Simulation summary

Formula & System & Method & Remark & Base-10 logarithm of the per-site rate (s⁻¹, per free site) of barrier crossing from the gas at 1 Torr and 300 °C & Base-10 logarithm of the per-site rate (s⁻¹, per free site) of barrier crossing from the gas at 1 Torr and 400 °C & Base-10 logarithm of the per-site rate (s⁻¹, per free site) of barrier crossing from the gas at 1 Torr and 500 °C \\
\hline
adsorbate-free Ge(001)-(2×1) & reaction GeH4(g) → GeH3* + H* (dissociative adsorption) at neighbouring atoms of two dimers in one row (bare Ge and bare Ge), surface cell area 2.56 nm² & transition-state theory on RPBE//r²SCAN+rVV10 & r2SCAN+rVV10 missed its lab check on barriers & -3.3 & -2.4 & -1.7 \\